First-principles data

Task: estimate the HSE06 ΔSCF on r2SCAN geometries result for Ti on Hf's site next to interstitial N in monoclinic HfO2 (space group P21/c) (charge -1, on the O site with 3 Hf at 2.04 to 2.14 Å, atom: Ti with 7 O at 1.94 to 2.50 Å and 1 N at 1.98 Å, part of the defect) (remark: such values missed their lab check, which had only other elements).
Answer: Ti 2p core-level binding energy shift relative to substitutional Ti on the Hf site in charge state 0 -1.18 eV

Task: estimate the r2SCAN ΔSCF result for the (V_{C} + Ti_{Si}) complex in 4H-carborundum (4H polytype, charge +2, on the C site with 4 Si at 1.88 to 1.90 Å and the Si site with 4 C at 1.88 to 1.89 Å, atom: Ti with 3 C at 1.99 to 2.04 Å, part of the defect) (remark: such values missed their lab check, which had only other elements).
Answer: Ti 2p core-level binding energy shift relative to substitutional Ti on the Si site in charge state 0 1.33 eV, initial-state contribution to the Ti 2p core-level shift relative to substitutional Ti on the Si site in charge state 0 1.66 eV and final-state screening term in ΔEB(Ti 2p) relative to Ti_Si(q = 0) -0.33 eV

Q: What does PBEsol ΔSCF on r2SCAN geometries give for the (Ti_{Ga} + Al_{Ga}) complex in monoclinic gallium sesquioxide (charge +1, on the Ga site with 6 O at 1.94 to 2.07 Å, atom: Ti with 6 O at 1.88 to 2.11 Å, part of the defect) (remark: such values missed their lab check, which had only other elements; less sure, as charge may have moved towards the hole)?
A: The Ti 2p core-level binding energy shift relative to substitutional Ti on the Ga site in charge state +1 is 0.02 eV.

Q: What does PBEsol ΔSCF on r2SCAN geometries give for Cr_{Ti} in rutile titanium(IV) oxide (charge +2, atom: Ti with 6 O at 1.84 to 2.22 Å, 3.6 Å from the defect) (remark: such values missed their lab check, which had only other elements)?
A: The Ti 2p core-level shift relative to the perfect crystal is -0.13 eV.

Task: estimate the PBEsol ΔSCF on r2SCAN geometries result for a Ti atom (bonded to 1 C at 1.95 Å and 5 N at 2.08 to 2.21 Å; bonded to the added C; in the electrode's outer plane) at interstitial C (2.1 Å into the monoclinic HfO2(010) from the electrode's outer plane) in a stack of monoclinic HfO2(010) between TiN(001) electrodes (remark: atoms' shifts narrowly missed their lab check; one small model of the interface; the stack has a lower, rebuilt form; includes a wider rearrangement of the stack; atoms move off their sites).
Answer: Ti 2p chemical shift relative to the same atom in the absence of the defect 0.23 eV, Ti 2p ΔBE, initial-state part (with defect minus without, same atom) -0.10 eV and core-hole screening contribution to the Ti 2p shift with respect to the same atom in the absence of the defect 0.33 eV

Q: What does HSE06 ΔSCF on r2SCAN geometries give for the (Y_{Hf} + Ti_{Hf}) complex in HfSiO4 (hafnium(IV) silicate) (space group No. 141) (charge -1, atom: Ti with 8 O at 1.98 to 2.37 Å, part of the defect) (remark: such values missed their lab check, which had only other elements)?
A: The Ti 2p core-level binding energy shift relative to substitutional Ti on the Hf site in charge state 0 is -0.31 eV.

Q: What does r2SCAN ΔSCF give for a Ti atom (bonded to 2 N at 2.07 Å, 3 O at 2.07 to 2.29 Å and 1 F at 2.22 Å; bonded to the added F; in the electrode's outer plane that the polarization points towards) at F on N's site (1.0 Å into the electrode from the electrode's outer plane that the polarization points towards) in a stack of TiN(111)/o-Hf0.5Zr0.5O2/TiN(111) capacitor with 5.6 excess O atoms/nm² (remark: atoms' shifts narrowly missed their lab check; one small model of the interface; the oxide has a head-to-head domain wall)?
A: The Ti 2p chemical shift relative to the same atom in the absence of the defect is -0.32 eV.